r²SCAN predicts that orthorhombic CPV3 (#62) has an imaginary part of the interband dielectric function at 0.5 eV of 99, an imaginary part of the interband dielectric function at 0.75 eV of 63, an imaginary part of the interband dielectric function at 1 eV of 52, an imaginary part of the interband dielectric function at 1.25 eV of 39, an imaginary part of the interband dielectric function at 1.5 eV of 31 and an imaginary part of the interband dielectric function at 2 eV of 23.

r²SCAN predicts that AgAuAl (P-6m2) has an imaginary part of the interband dielectric function at 0.5 eV of 27, an imaginary part of the interband dielectric function at 0.75 eV of 42, an imaginary part of the interband dielectric function at 1 eV of 39, an imaginary part of the interband dielectric function at 1.25 eV of 28, an imaginary part of the interband dielectric function at 1.5 eV of 23 and an imaginary part of the interband dielectric function at 2 eV of 28.

r²SCAN gives trigonal PdPt2Si2Y (#164) an imaginary part of the interband dielectric function at 0.5 eV of 32, an imaginary part of the interband dielectric function at 0.75 eV of 25, an imaginary part of the interband dielectric function at 1 eV of 32, an imaginary part of the interband dielectric function at 1.25 eV of 30, an imaginary part of the interband dielectric function at 1.5 eV of 22 and an imaginary part of the interband dielectric function at 2 eV of 11.

r²SCAN gives Mg2GaSn (P4/mmm) an imaginary part of the interband dielectric function at 0.5 eV of 130, an imaginary part of the interband dielectric function at 0.75 eV of 50, an imaginary part of the interband dielectric function at 1 eV of 33, an imaginary part of the interband dielectric function at 1.25 eV of 15, an imaginary part of the interband dielectric function at 1.5 eV of 9.5 and an imaginary part of the interband dielectric function at 2 eV of 16.